Computed values

LDA+SOC gives Zr4VWN6 (space group #12) (remark: not the ground state; doubtful: it includes the strain energy of another functional's geometry) an energy of mixing ΔE_mix (reference states: Zr2VN3 and Zr2WN3, both in space group Immm) of -10.07 meV per atom.